Calculations on Cd2Se3Sn (I4/mmm) with PBE yield a near-Fermi-level density of states (DOS, window half-width ≈ 0.2 eV) of 0.192 states/eV per atom.
With revPBE, we obtain for Ni2CuAl2 (I4/mmm) a near-Fermi-level density of states (DOS, window half-width ≈ 0.2 eV) of 0.420 states/eV per atom.
Calculations on NiAs-type CuSn with PBEsol yield a near-Fermi-level density of states (DOS, window half-width ≈ 0.2 eV) of 0.312 states/eV per atom and a Fermi-surface average of v_F of 11.32 10⁵ m/s.
With rev-vdW-DF2, we obtain for SSeSn (P63mc) a near-Fermi-level density of states (DOS, window half-width ≈ 0.2 eV) of 0.442 states/eV per atom.
Calculations on Fe2MnNi2Pt3 (Cmmm) with r²SCAN yield a near-Fermi-level density of states (DOS, window half-width ≈ 0.2 eV) of 0.617 states/eV per atom, a spin polarization near E_F of -54.25 % and a largest on-site spin moment of 3.746 Bohr magnetons.
Calculations on Co2PtNiSi4 (Pm) (+2% biaxial strain in the (010) plane) with vdW-DF-C09 yield a near-Fermi-level density of states (DOS, window half-width ≈ 0.2 eV) of 0.346 states/eV per atom, an energy relative to the unstrained structure of 4.656 meV/atom and a ⟨σ_∥⟩ (tension positive) of 2.800 GPa.
With r2SCAN+rVV10, we obtain for C49 zirconium disilicide a near-Fermi-level density of states (DOS, window half-width ≈ 0.2 eV) of 0.207 states/eV per atom.
Calculations on CuO (copper(II) oxide) (P42/mmc) (-1.5% equibiaxial strain in (001)) with r²SCAN yield a near-Fermi-level density of states (DOS, window half-width ≈ 0.2 eV) of 0.563 states/eV per atom and a Fermi-surface average of v_F of 2.910 10⁵ m/s.
Calculations on MoN2Ti3 (Imm2) (+1.5% [001] uniaxial strain) with r²SCAN yield a near-Fermi-level density of states (DOS, window half-width ≈ 0.2 eV) of 0.675 states/eV per atom, an energy relative to the unstrained structure of 1.593 meV/atom and a σ_uniaxial (tensile > 0) of 2.887 GPa.
Calculations on Fe3Co2Ni (Cmmm) (+2% biaxial strain in the (001) plane) with PBE yield a near-Fermi-level density of states (DOS, window half-width ≈ 0.2 eV) of 1.115 states/eV per atom, a spin polarization near E_F of -73.35 %, a largest on-site spin moment of 2.759 Bohr magnetons, an energy relative to the unstrained structure of 1.518 meV/atom and a ⟨σ_∥⟩ (tension positive) of 0.755 GPa.
Calculations on R8 Ge (R-3) with SCAN yield a near-Fermi-level density of states (DOS, window half-width ≈ 0.2 eV) of 0.105 states/eV per atom.
Calculations on CoMoNi (P3m1) with PBEsol yield a near-Fermi-level density of states (DOS, window half-width ≈ 0.2 eV) of 1.123 states/eV per atom, a Fermi-surface average of v_F of 3.065 10⁵ m/s, a largest on-site spin moment of 0.893 Bohr magnetons, an intraband plasma frequency ω_p (isotropic average) of 5.640 eV, an intraband plasma frequency ω_p (E ∥ ab) of 6.455 eV and an unscreened plasma frequency along c of 3.477 eV.